DFT results

| formula | space group | system | theory | magnetic moment per atom [Bohr magnetons per atom] |
|---|---|---|---|---|
| Co2ZnAl3 | P4/mmm | (101) surface, 5.5 Å film | HSE06 | 0.4 |